Computed values

When a vacuum-separated Hf$_{0.5}$Zr$_{0.5}$O$_2$ (111) slab containing 6 cation layers and constructed from the monoclinic structure (space group P21/c) (Hf and Zr in alternate planes, bare, doped with 2 N for O and 1 O vacancy per 49 Å² cell, dopants in the second cation layer) is calculated with r2SCAN on r2SCAN+rVV10 geometries (remark: not checked against measurements; includes a lasting rearrangement of the host), the reaction energy for N doping by NH$_3$ with H$_2$O given off is 2.862 eV per N and the ΔE$_{vac}$(doped) − ΔE$_{vac}$(undoped) with ΔE$_{vac}$ taken as dopant-side face minus far face is -0.72 eV.